Computed values

Within LAK on r2SCAN geometries, the O atom (of those within 4 Å) whose 1s level changes most at an O vacancy (charge +2) in a-In–Ga–Zn–O with cation ratio In:Ga:Zn = 2:1:1 (remark: such values missed their lab check; a learned potential made the glass; some sites aren't minima in HSE06; some sites include a lasting rearrangement of the glass) is found to have a ¹⁷O NMR quadrupolar coupling magnitude abs(C_Q), averaged over the 3 sites with 2 O–In and 2 O–Zn bonds each of 2.79 MHz and a size of the quadrupole coupling C_Q of ¹⁷O (mean over the 5 sites where it's bonded to 1 In, 1 Ga and 1 Zn) of 4.11 MHz.
Within LAK on r2SCAN geometries, a hydroxyl's O at interstitial H (charge -1; with two electrons trapped on metals) in amorphous InGaZnO4 (remark: such values missed their lab check; a learned potential made the glass; some sites may ionize in a larger cell; some sites aren't minima in HSE06; most sites include a lasting rearrangement of the glass; most sites are probably less stable than at charge +1) is found to have a ¹⁷O NMR quadrupolar coupling magnitude abs(C_Q), averaged over the 14 sites with 1 O–In and 2 O–Zn bonds each of 5.86 MHz.
A hydroxyl's O at interstitial H (charge -1; with two electrons trapped on metals) in amorphous In-Zn oxide (In:Zn = 1:2) was studied in r2SCAN (remark: such values missed their lab check; a learned potential made the glass; most sites may ionize in a larger cell; some sites include a lasting rearrangement of the glass; most sites are probably less stable than at charge +1), where its mean magnitude of the ¹⁷O quadrupolar coupling constant C_Q over 8 sites equals 5.41 MHz, its smallest magnitude of C_Q = e²qQ/h for ¹⁷O among 8 sites equals 3.56 MHz, its maximum absolute nuclear quadrupole coupling constant C_Q of oxygen-17 among 8 sites equals 6.58 MHz and its site-to-site variation in the absolute ¹⁷O quadrupole coupling constant C_Q (1σ, 8 sites) equals 1.12 MHz.
Within HSE06 on r2SCAN geometries, the O atom (of those within 4 Å) whose 1s level changes most at interstitial H (charge -1) in a-In–Ga–Zn–O with cation ratio In:Ga:Zn = 3:1:2 (remark: such values missed their lab check; a learned potential made the glass; some sites aren't minima in HSE06; some sites include a lasting rearrangement of the glass; most sites probably have a lower form) is found to have a mean magnitude of the ¹⁷O quadrupolar coupling constant C_Q over 22 sites of 4.13 MHz, a smallest magnitude of C_Q = e²qQ/h for ¹⁷O among 22 sites of 1.50 MHz, a maximum absolute nuclear quadrupole coupling constant C_Q of oxygen-17 among 22 sites of 6.56 MHz, a site-to-site variation in the absolute ¹⁷O quadrupole coupling constant C_Q (1σ, 22 sites) of 1.24 MHz, a ¹⁷O NMR quadrupolar coupling magnitude abs(C_Q), averaged over the 7 sites with 2 O–In and 1 O–Ga bonds each of 4.67 MHz and a ¹⁷O NMR quadrupolar coupling magnitude abs(C_Q), averaged over the 4 sites with 2 O–In and 1 O–Zn bonds each of 5.20 MHz.